With HSE06 on r2SCAN geometries, we obtain for an O atom (bonded to 1 In and 2 Zn; 3.27 Å from the defect) at interstitial H (charge -1; as a hydroxyl; nearest metals Zn at 2.4 Å, Zn at 2.4 Å, Zn at 2.5 Å, In at 2.7 Å and Ga at 2.8 Å) in amorphous InGaZnO4 (remark: such values missed their lab check; a learned potential made the glass; metals trap two of the electrons, and in HSE06 such forms are almost never as stable as charge +1; includes a lasting rearrangement of the glass) a NQCC C_Q for ¹⁷O of 5.45 MHz.